Within scalar-relativistic Hartree-Fock, a two-atom system of uncharged Ne and Se in free space (lowest electronic state found, relative to the separate atoms) (remark: not checked against measurements) is found to have a pair interaction energy at an interatomic distance of 2.8 Å of 0.144 eV and a pair interaction energy at an interatomic distance of 3 Å of 0.073 eV.
Within scalar-relativistic MP2, an isolated pair of neutral Ru and Sn atoms (lowest electronic state found, relative to the separate atoms) (remark: not checked against measurements; far from CCSD(T), as second order isn't enough) is found to have a pair interaction energy at an interatomic distance of 1.6 Å of 14.78 eV and a pair interaction energy at an interatomic distance of 1.8 Å of 3.223 eV.
Within scalar-relativistic ωB97M-V, a two-atom system of uncharged Na and Al in free space (lowest electronic state found, relative to the separate atoms) (remark: not checked against measurements) is found to have a pair interaction energy at an interatomic distance of 0.8 Å of 94.00 eV, a pair interaction energy at an interatomic distance of 0.9 Å of 57.69 eV, a pair interaction energy at an interatomic distance of 1 Å of 36.87 eV, a pair interaction energy at an interatomic distance of 1.1 Å of 24.62 eV, a pair interaction energy at an interatomic distance of 1.2 Å of 17.16 eV and a pair interaction energy at an interatomic distance of 1.3 Å of 12.41 eV.
Within scalar-relativistic ωB97M-V, a two-atom system of uncharged Ne and Ag in free space (lowest electronic state found, relative to the separate atoms) (remark: not checked against measurements) is found to have a pair interaction energy at an interatomic distance of 0.2 Å of 8724.1 eV, a pair interaction energy at an interatomic distance of 0.25 Å of 5367.5 eV, a pair interaction energy at an interatomic distance of 0.3 Å of 3508.9 eV, a pair interaction energy at an interatomic distance of 0.35 Å of 2425.0 eV, a pair interaction energy at an interatomic distance of 0.4 Å of 1745.9 eV and a pair interaction energy at an interatomic distance of 0.45 Å of 1273.1 eV.
Within scalar-relativistic Hartree-Fock, an isolated pair of neutral Ru and Pd atoms (lowest electronic state found, relative to the separate atoms) (remark: not checked against measurements) is found to have a pair interaction energy at an interatomic distance of 0.8 Å of 557.6 eV, a pair interaction energy at an interatomic distance of 0.9 Å of 327.8 eV, a pair interaction energy at an interatomic distance of 1 Å of 198.5 eV, a pair interaction energy at an interatomic distance of 1.1 Å of 122.9 eV, a pair interaction energy at an interatomic distance of 1.2 Å of 77.71 eV and a pair interaction energy at an interatomic distance of 1.3 Å of 50.31 eV.
a two-atom system of uncharged Ti and Ba in free space (lowest electronic state found, relative to the separate atoms) was studied in scalar-relativistic CCSD(T) (remark: not checked against measurements), where its pair interaction energy at an interatomic distance of 0.9 Å equals 270.0 eV, its pair interaction energy at an interatomic distance of 1 Å equals 179.3 eV, its pair interaction energy at an interatomic distance of 1.1 Å equals 118.3 eV, its pair interaction energy at an interatomic distance of 1.2 Å equals 80.04 eV, its pair interaction energy at an interatomic distance of 1.8 Å equals 7.853 eV and its pair interaction energy at an interatomic distance of 2 Å equals 3.314 eV.
Within scalar-relativistic ωB97M-V, an isolated pair of neutral Ar and Lu atoms (lowest electronic state found, relative to the separate atoms) (remark: not checked against measurements) is found to have a pair interaction energy at an interatomic distance of 3.5 Å of 0.038 eV.
an isolated pair of neutral Al and S atoms (lowest electronic state found, relative to the separate atoms) was studied in scalar-relativistic MP2 (remark: not checked against measurements), where its pair interaction energy at an interatomic distance of 0.4 Å equals 1019.6 eV, its pair interaction energy at an interatomic distance of 0.45 Å equals 770.9 eV, its pair interaction energy at an interatomic distance of 0.5 Å equals 567.4 eV, its pair interaction energy at an interatomic distance of 0.6 Å equals 320.1 eV, its pair interaction energy at an interatomic distance of 0.7 Å equals 192.8 eV and its pair interaction energy at an interatomic distance of 0.8 Å equals 122.9 eV.
an isolated pair of neutral Al and V atoms (lowest electronic state found, relative to the separate atoms) was studied in scalar-relativistic ωB97M-V (remark: not checked against measurements), where its pair interaction energy at an interatomic distance of 1.6 Å equals 5.241 eV, its pair interaction energy at an interatomic distance of 1.8 Å equals 1.920 eV, its pair interaction energy at an interatomic distance of 2 Å equals 0.032 eV and its pair interaction energy at an interatomic distance of 2.2 Å equals -0.826 eV.
an isolated pair of neutral Kr and Ta atoms (lowest electronic state found, relative to the separate atoms) was studied in scalar-relativistic PBE0 (remark: not checked against measurements; lacks spin-orbit coupling, which matters here), where its pair interaction energy at an interatomic distance of 3 Å equals 0.153 eV, its pair interaction energy at an interatomic distance of 3.25 Å equals 0.077 eV and its pair interaction energy at an interatomic distance of 3.5 Å equals 0.033 eV.
Within scalar-relativistic PBE0, an isolated pair of neutral Fe and Te atoms (lowest electronic state found, relative to the separate atoms) (remark: not checked against measurements) is found to have a pair interaction energy at an interatomic distance of 1.3 Å of 42.85 eV, a pair interaction energy at an interatomic distance of 1.4 Å of 27.53 eV, a pair interaction energy at an interatomic distance of 1.5 Å of 16.93 eV, a pair interaction energy at an interatomic distance of 1.6 Å of 9.777 eV, a pair interaction energy at an interatomic distance of 1.8 Å of 2.007 eV and a pair interaction energy at an interatomic distance of 2 Å of -1.170 eV.
a two-atom system of uncharged F and Re in free space (lowest electronic state found, relative to the separate atoms) was studied in scalar-relativistic Hartree-Fock (remark: not checked against measurements; lacks spin-orbit coupling, which matters here), where its pair interaction energy at an interatomic distance of 1.4 Å equals 5.926 eV, its pair interaction energy at an interatomic distance of 1.5 Å equals 1.970 eV and its pair interaction energy at an interatomic distance of 1.6 Å equals -0.263 eV.
an isolated pair of neutral Ag and Ba atoms (lowest electronic state found, relative to the separate atoms) was studied in scalar-relativistic Hartree-Fock (remark: not checked against measurements), where its pair interaction energy at an interatomic distance of 0.8 Å equals 733.4 eV, its pair interaction energy at an interatomic distance of 0.9 Å equals 464.1 eV, its pair interaction energy at an interatomic distance of 1 Å equals 292.2 eV, its pair interaction energy at an interatomic distance of 1.1 Å equals 185.2 eV, its pair interaction energy at an interatomic distance of 1.2 Å equals 119.5 eV and its pair interaction energy at an interatomic distance of 1.3 Å equals 78.59 eV.
a two-atom system of uncharged Rh and Pd in free space (lowest electronic state found, relative to the separate atoms) was studied in scalar-relativistic CCSD(T) (remark: not checked against measurements), where its pair interaction energy at an interatomic distance of 0.4 Å equals 5650.4 eV, its pair interaction energy at an interatomic distance of 0.6 Å equals 1694.3 eV, its pair interaction energy at an interatomic distance of 0.7 Å equals 977.5 eV, its pair interaction energy at an interatomic distance of 0.8 Å equals 560.9 eV, its pair interaction energy at an interatomic distance of 0.9 Å equals 330.8 eV and its pair interaction energy at an interatomic distance of 1 Å equals 201.2 eV.
Within scalar-relativistic MP2, a two-atom system of uncharged C and Ca in free space (lowest electronic state found, relative to the separate atoms) (remark: not checked against measurements) is found to have a pair interaction energy at an interatomic distance of 1.4 Å of 3.404 eV, a pair interaction energy at an interatomic distance of 1.5 Å of 2.026 eV, a pair interaction energy at an interatomic distance of 1.6 Å of 1.119 eV, a pair interaction energy at an interatomic distance of 1.8 Å of -0.378 eV and a pair interaction energy at an interatomic distance of 2 Å of -1.635 eV.
Within scalar-relativistic LDA, an isolated pair of neutral Mg and Si atoms (lowest electronic state found, relative to the separate atoms) (remark: not checked against measurements) is found to have a pair interaction energy at an interatomic distance of 0.8 Å of 102.1 eV, a pair interaction energy at an interatomic distance of 0.9 Å of 65.75 eV, a pair interaction energy at an interatomic distance of 1 Å of 44.44 eV, a pair interaction energy at an interatomic distance of 1.1 Å of 31.23 eV, a pair interaction energy at an interatomic distance of 1.2 Å of 22.54 eV and a pair interaction energy at an interatomic distance of 1.3 Å of 16.45 eV.
Within scalar-relativistic CCSD(T), an isolated pair of neutral Be atoms (lowest electronic state found, relative to the separate atoms) (remark: not checked against measurements) is found to have a pair interaction energy at an interatomic distance of 2 Å of 0.344 eV and a pair interaction energy at an interatomic distance of 2.2 Å of 0.106 eV.
a two-atom system of uncharged He and Nb in free space (lowest electronic state found, relative to the separate atoms) was studied in scalar-relativistic PBE0 (remark: not checked against measurements), where its pair interaction energy at an interatomic distance of 0.7 Å equals 74.48 eV, its pair interaction energy at an interatomic distance of 0.8 Å equals 47.18 eV, its pair interaction energy at an interatomic distance of 0.9 Å equals 30.64 eV, its pair interaction energy at an interatomic distance of 1 Å equals 19.83 eV, its pair interaction energy at an interatomic distance of 1.1 Å equals 12.69 eV and its pair interaction energy at an interatomic distance of 1.2 Å equals 7.974 eV.
an isolated pair of neutral Pd and Bi atoms (lowest electronic state found, relative to the separate atoms) was studied in scalar-relativistic PBE0 (remark: not checked against measurements; lacks spin-orbit coupling, which matters here), where its pair interaction energy at an interatomic distance of 1.2 Å equals 137.7 eV, its pair interaction energy at an interatomic distance of 1.3 Å equals 89.00 eV, its pair interaction energy at an interatomic distance of 1.4 Å equals 56.89 eV, its pair interaction energy at an interatomic distance of 1.5 Å equals 36.08 eV, its pair interaction energy at an interatomic distance of 1.6 Å equals 22.54 eV and its pair interaction energy at an interatomic distance of 1.8 Å equals 7.866 eV.
a two-atom system of uncharged Mn and Tl in free space (lowest electronic state found, relative to the separate atoms) was studied in scalar-relativistic LDA (remark: not checked against measurements), where its pair interaction energy at an interatomic distance of 0.7 Å equals 771.1 eV, its pair interaction energy at an interatomic distance of 0.8 Å equals 451.7 eV and its pair interaction energy at an interatomic distance of 0.9 Å equals 277.8 eV.
a two-atom system of uncharged As and Tl in free space (lowest electronic state found, relative to the separate atoms) was studied in scalar-relativistic ωB97M-V (remark: not checked against measurements), where its pair interaction energy at an interatomic distance of 0.35 Å equals 9197.9 eV, its pair interaction energy at an interatomic distance of 0.4 Å equals 6346.0 eV, its pair interaction energy at an interatomic distance of 0.45 Å equals 4486.9 eV, its pair interaction energy at an interatomic distance of 0.5 Å equals 3200.2 eV, its pair interaction energy at an interatomic distance of 0.6 Å equals 1697.7 eV and its pair interaction energy at an interatomic distance of 0.7 Å equals 974.2 eV.
Within scalar-relativistic Hartree-Fock, a two-atom system of uncharged N and Sn in free space (lowest electronic state found, relative to the separate atoms) (remark: not checked against measurements) is found to have a pair interaction energy at an interatomic distance of 1 Å of 62.37 eV, a pair interaction energy at an interatomic distance of 1.1 Å of 40.00 eV, a pair interaction energy at an interatomic distance of 1.2 Å of 25.02 eV, a pair interaction energy at an interatomic distance of 1.3 Å of 15.13 eV, a pair interaction energy at an interatomic distance of 1.4 Å of 8.777 eV and a pair interaction energy at an interatomic distance of 1.5 Å of 4.860 eV.
an isolated pair of neutral Cs and Pt atoms (lowest electronic state found, relative to the separate atoms) was studied in scalar-relativistic r2SCAN (remark: not checked against measurements), where its pair interaction energy at an interatomic distance of 0.9 Å equals 548.3 eV, its pair interaction energy at an interatomic distance of 1 Å equals 343.9 eV and its pair interaction energy at an interatomic distance of 1.1 Å equals 216.5 eV.
Within scalar-relativistic ωB97M-V, a two-atom system of uncharged Mg and Ru in free space (lowest electronic state found, relative to the separate atoms) (remark: not checked against measurements) is found to have a pair interaction energy at an interatomic distance of 1.8 Å of 2.300 eV, a pair interaction energy at an interatomic distance of 2 Å of 0.340 eV, a pair interaction energy at an interatomic distance of 2.2 Å of -0.380 eV and a pair interaction energy at an interatomic distance of 2.4 Å of -0.546 eV.